Simulation summary

According to r2SCAN, a Ga atom (bonded to 4 O; 2.82 Å from the defect) at an O vacancy (charge 0; the missing O was bonded to 1 In, 2 Ga and 1 Zn; nearest metals In at 1.6 Å, Zn at 2.0 Å, Ga at 2.3 Å, Ga at 2.5 Å and Ga at 2.8 Å) in amorphous form of InGaZnO$_{4}$ (remark: not checked against measurements; a learned potential made the glass; with the core hole its sign may differ) has an initial-state Ga 1s binding-energy shift (relative to its element's mean in the defect-free film) of 0.12 eV and an initial-state Ga 1s binding-energy shift (relative to the same atom without the defect) of 0.17 eV.